Task: estimate the DFT (LDA) result for neutral H at an interstitial site in Sc2Pd2Ge3 (space group P21/m) (supercell size: 28 atoms).
Answer: density of states within about 0.4 eV of the Fermi level 0.442 states/eV per atom

Q: What does DFT-PBEsol give for Cd-site Al in CsMg2Cd2As3 (space group Pmmm) (1/8 substitution) (remark: doubtful)?
A: The substitution energy is 0.0 eV.

Task: estimate the DFT-r2SCAN result for V3Mo2Ru(110) surface (space group P4/mmm) (t_film = 6.4 Å).
Answer: surface energy 3.0 J/m2

Task: estimate the PET-OMat-S (machine-learned potential) result for La3YZn3Ga (space group R3m).
Answer: shear modulus (Hill average) 23.19 GPa, Young's modulus (Hill average) 59.85 GPa, highest zone-centre vibration of the computed cell 128.8 cm⁻¹, energy of mixing from La4Zn3Ga and Y4Zn3Ga in the R-3m structure 10.04 meV/atom, Poisson's ratio (Hill average) 0.290 and longitudinal speed of sound in a polycrystal 3.553 km/s

Q: What does DFT-r2SCAN give for a neutral C monovacancy (site 1 of 3) in ordered Ta0.6Nb0.4C (space group Immm) (supercell size: 50 atoms)?
A: The density of states within about 0.4 eV of the Fermi level is 0.332 states/eV per atom.

Task: estimate the DFT-r2SCAN result for Si substituting for Ga in Nb6PdGa (space group Pm-3) (1 in 4).
Answer: lattice constant a 5.163 Å, mean distance from the doped site to its 12 nearest neighbours 2.821 Å and change in volume per atom -0.244 %

Q: What does DFT-PBEsol give for Ru3Pt2Ni(11-20) surface (space group P3m1) (t_film = 5.4 Å)?
A: The density of states within about 0.2 eV of the Fermi level is 1.668 states/eV per atom.

Q: What does HISS give for the (010) surface of Pb3CdSeTe3 (space group Cm) (8.8 Å film) (remark: doubtful: it includes the strain energy of another functional's geometry)?
A: The surface energy is 0.3 J/m2.

Q: What does PET-OMat-S (machine-learned potential) give for a neutral Nb interstitial in Nb10Si7 (space group P-31m) (niobium-rich, 34 atoms/cell)?
A: The formation energy is 2.8 eV.

Q: What does v2-sregTM give for BaPtIn3(100) surface (space group I4mm) (t_film = 4.8 Å)?
A: The density of states within about 0.2 eV of the Fermi level is 0.759 states/eV per atom.

Task: estimate the DFT-r2SCAN result for Al-site Sn in ZrNbAlC (space group P-3m1) (1/8 substitution).
Answer: lattice constant a 3.221 Å, lattice constant c 14.27 Å, mean distance from the doped site to its 12 nearest neighbours 3.109 Å and change in volume per atom 0.681 %

Q: What does DFT-PBEsol give for Ta8Ni (space group I4/mmm)?
A: The density of states within about 0.2 eV of the Fermi level is 0.868 states/eV per atom, the shear modulus (Hill average) is 72.34 GPa, the Young's modulus (Hill average) is 194.6 GPa, the elastic constant C11 is 297.9 GPa, the elastic constant C12 is 166.4 GPa and the elastic constant C13 is 167.4 GPa.